Within r²SCAN+rVV10, the SiH₃(NiPr₂)/GaN(10-10) adsorption system with a bare substrate (non-dissociative adsorption, θ = 1.01 nm⁻²) (remark: at best metastable, as a reacted form is lower in r2SCAN+rVV10) is found to have a shortest bond from adsorbate N to surface Ga of 2.29 Å, a largest change in Si-N bond length on adsorption of 0.073 Å, a largest change in C-N bond length on adsorption of 0.059 Å and a largest change in Si-H bond length on adsorption of -0.021 Å.